First-principles data

orthorhombic Mg₅S₃SeTe [Imm2, orthorhombic]
functional: DFT-PBE
ρ: 2.731 g/cm³
average nearest-neighbor distance: 2.527 Å
a-axis length: 4.198 Å
unit-cell parameter b: 4.198 Å
lattice parameter c: 29.29 Å
mean distance between the magnesium site and the 4 closest atoms: 2.563 Å

monoclinic NbTaLi₂O₆ [C2/m, monoclinic]
functional: DFT-PBEsol
ρ: 5.347 g/cm³
average nearest-neighbor distance: 1.976 Å
a-axis length: 5.040 Å
unit-cell parameter b: 9.596 Å
lattice parameter c: 10.09 Å
β (conventional cell): 102.4 deg

monoclinic Sn₃S₄Se₂ [C2/m, monoclinic], ordered, space group C2/m, 50% unlike pairs
functional: PBE+D3(BJ)
ρ: 5.037 g/cm³
average nearest-neighbor distance: 2.609 Å
a-axis length: 13.38 Å
unit-cell parameter b: 3.724 Å
lattice parameter c: 8.761 Å
β (conventional cell): 104.0 deg

hexagonal Ga₃In₂Hf₃ [P6̄m2, hexagonal]
functional: DFT (LDA)
ρ: 10.55 g/cm³
average nearest-neighbor distance: 2.847 Å
a-axis length: 6.198 Å
lattice parameter c: 4.611 Å
mean distance between the hafnium site and the 12 closest atoms: 2.990 Å

SiC [P-6m2]
functional: DFT-PBE
ρ: 3.644 g/cm³
average nearest-neighbor distance: 2.095 Å
a-axis length: 2.866 Å
lattice parameter c: 2.568 Å
shortest interatomic distance involving Si: 2.095 Å
measured: SiC (hexagonal, P63mc): density 3.2 g/cm³ (300 K)

triclinic Sn₂ZrSi₃O₁₂ [P1, triclinic]
functional: DFT-PBEsol
ρ: 3.769 g/cm³
average nearest-neighbor distance: 1.714 Å
a-axis length: 5.148 Å
unit-cell parameter b: 5.671 Å
lattice parameter c: 9.299 Å
mean distance between the tin site and the 4 closest atoms: 1.957 Å

tetragonal VTa₂C₂Si [I4mm, tetragonal]
functional: DFT-PBEsol
ρ: 9.894 g/cm³
average nearest-neighbor distance: 2.193 Å
a-axis length: 2.983 Å
lattice parameter c: 17.54 Å
mean distance between the vanadium site and the 5 closest atoms: 2.109 Å

rhombohedral PdNi [R3̄m, rhombohedral]
functional: DFT-PBEsol
ρ: 10.80 g/cm³
average nearest-neighbor distance: 2.498 Å
a-axis length: 2.643 Å
lattice parameter c: 25.16 Å
mean distance between the palladium site and the 12 closest atoms: 2.668 Å

GeSiO3 [R-3]
functional: rev-vdW-DF2
ρ: 3.994 g/cm³
average nearest-neighbor distance: 1.827 Å
a-axis length: 4.665 Å
lattice parameter c: 19.68 Å
mean distance between the silicon site and the 6 closest atoms: 1.786 Å

hexagonal RhTe [P6₃mc, hexagonal]
functional: DFT-PBEsol
ρ: 8.487 g/cm³
average nearest-neighbor distance: 2.511 Å
a-axis length: 3.572 Å
lattice parameter c: 8.163 Å
shortest interatomic distance involving Rh: 2.511 Å

CuPt-ordered Ga₂AsSb [R3m, rhombohedral]
functional: DFT (LDA)
remark: doubtful
ρ: 5.588 g/cm³

cubic SnPtAgLi [F4̄3m, cubic]
functional: DFT-PBEsol
ρ: 10.89 g/cm³
average nearest-neighbor distance: 2.768 Å
a-axis length: 6.393 Å
mean distance between the silver site and the 8 closest atoms: 2.768 Å

orthorhombic NiIr₃Si₈ [Pmmm, orthorhombic]
functional: DFT-PBEsol
ρ: 8.107 g/cm³
average nearest-neighbor distance: 2.393 Å
a-axis length: 3.953 Å
unit-cell parameter b: 5.642 Å
lattice parameter c: 7.897 Å
mean distance between the iridium site and the 8 closest atoms: 2.452 Å

orthorhombic W₆Al [Fmmm, orthorhombic]
functional: DFT-PBE
ρ: 16.77 g/cm³
average nearest-neighbor distance: 2.729 Å
a-axis length: 3.192 Å
unit-cell parameter b: 4.504 Å
lattice parameter c: 31.14 Å
mean distance between the aluminum site and the 8 closest atoms: 2.731 Å

Sb3Se4Br [C2/m]
functional: DFT-PBEsol
ρ: 5.949 g/cm³
average nearest-neighbor distance: 2.730 Å
a-axis length: 20.13 Å
unit-cell parameter b: 3.961 Å
lattice parameter c: 11.71 Å
β (conventional cell): 114.5 deg

cubic AlFe₂Mo [Fm3̄m, cubic]
functional: DFT-PBE
remark: not the ground state
ρ: 7.769 g/cm³
average nearest-neighbor distance: 2.535 Å
a-axis length: 5.854 Å
mean distance between the molybdenum site and the 8 closest atoms: 2.535 Å